{"compound": "MoS2 (molybdenum disulfide)", "system": "neutral Mo antisite on the S site in a sheet, S-rich case, periodic cell with 36 atoms", "method": "DFT (PBE)", "ΔEf [eV]": 7.9}
{"compound": "VMo3", "space_group": "Cmmm", "system": "(010) surface, 6.6 Å thick", "method": "DFT (PBEsol)", "mean NN distance [Å]": 2.610, "extent of the slab's atomic coordinates along the surface normal [Å]": 4.324, "shortest interatomic contact [Å]": 2.598}
{"compound": "InTe (indium monotelluride)", "space_group": "R3m", "system": "free-standing 2D crystal, layer count 3", "method": "PBE+D3(BJ)", "remark": "doubtful", "conduction-band effective mass [m₀]": 0.11}
{"compound": "GeCSi6", "space_group": "Cm", "system": "(010) surface, 5.6 Å thick", "method": "DFT (PBEsol)", "E_vac − EF [eV]": 4.8}
{"compound": "TiWNi4", "space_group": "C2/m", "system": "(100) surface, 11.6 Å film", "method": "revPBE", "E_vac − EF [eV]": 4.4}
{"compound": "YNbO4 (yttrium niobate)", "space_group": "P2/c", "system": "(001) surface, 5.3 Å thick", "method": "DFT-LDA", "IP [eV]": 7.6}
{"compound": "TiSSe", "space_group": "P-3m1", "system": "free-standing 2D crystal, layer count 2", "method": "PBE+D3(BJ)", "energy of cleavage [J/m2]": 0.5}
{"compound": "ordered Li2Se0.5S0.5", "space_group": "P4/mmm", "method": "DFT (PBE)", "mean electronic dielectric constant ε∞": 4.122, "n_avg (long-wavelength limit, mean over directions)": 2.030, "Δn (ne − no)": 0.000}
{"compound": "Ga4Al3As6Sb", "space_group": "I-4m2", "method": "DFT (PBEsol)", "lattice parameter a [Å]": 4.064, "unit cell dimension c [Å]": 40.13}
{"compound": "ordered AlP0.5Sb0.5", "space_group": "R3m", "system": "(11-20) surface, 10.3 Å thick", "method": "hybrid DFT (HSE06)", "IP [eV]": 5.4}
{"compound": "TiGe2 (titanium digermanide)", "system": "slab model of the (010) surface, around 11 angstroms thick, outermost germanium swapped out for aluminum", "method": "DFT (PBEsol)", "mean density of states in a window of roughly ±0.2 eV centred on EF [states/eV per atom]": 0.706}
{"compound": "PbSnS2", "space_group": "R-3m", "system": "(10-10) surface, 7.1 Å thick", "method": "DFT (PBE)", "remark": "doubtful: it includes the strain energy of another functional's geometry", "surface energy [J/m2]": 0.3}
{"compound": "L10 CoPt", "space_group": "P4/mmm", "system": "(110) surface, 5.6 Å film", "method": "DFT (PBEsol)", "E_vac − EF [eV]": 5.3}
{"compound": "PtNiSi2", "space_group": "Pm", "method": "DFT (PBEsol)", "mean density of states in a window of roughly ±0.4 eV centred on EF [states/eV per atom]": 0.280}
{"compound": "Mn3Ti2NbP6", "space_group": "P-31m", "method": "DFT (PBE)", "calculated VBM–CBM gap [eV]": 0.0}
{"compound": "ordered SnSSe0.5Te0.5", "space_group": "P3m1", "system": "As dopant on a S site (site 3 of 4), substituted fraction x = 1/12", "method": "PBE+D3(BJ)", "mean density of states in a window of roughly ±0.4 eV centred on EF [states/eV per atom]": 0.265}
{"compound": "AlBSb2", "space_group": "R3m", "system": "(11-20) surface, 8.0 Å film", "method": "DFT (r2SCAN)", "calculated VBM–CBM gap [eV]": 0.6}
{"compound": "VTiTaC3", "space_group": "I4mm", "system": "(110) surface, 4.3 Å thick", "method": "DFT (PBEsol)", "E_vac − EF [eV]": 3.7}
{"compound": "zinc-blende indium arsenide", "space_group": "F-43m", "method": "revTPSS", "calculated VBM–CBM gap [eV]": 0.0, "experimental value": "band gap = 0.35 eV (298 K)"}
{"compound": "MgCdZnO3", "space_group": "P3m1", "system": "F dopant on an O site (next to 3 Cd and 3 Zn), substituted fraction x = 1/12", "method": "SevenNet-0 (machine-learned potential)", "ΔE_sub [eV]": -0.3}
{"compound": "InGaSc2N4", "space_group": "P3m1", "system": "neutral Sc interstitial, 32-atom cell", "method": "DFT (r2SCAN)", "maximum host-atom displacement [Å]": 1.795}
{"compound": "RbO", "space_group": "Immm", "system": "(100) surface, 6.2 Å thick", "method": "WC", "electron affinity [eV]": 1.2}
{"compound": "Ba2TaSnO6", "space_group": "Fm-3m", "method": "DFT (PBE)", "volume [Å3/atom]": 16}
{"compound": "WMo2S4Se2", "space_group": "P3m1", "system": "neutral Se vacancy (next to 3 Mo), 36-atom cell", "method": "rev-vdW-DF2", "average outward movement of the atoms coordinating the defect site [Å]": -0.056, "maximum host-atom displacement [Å]": 0.059}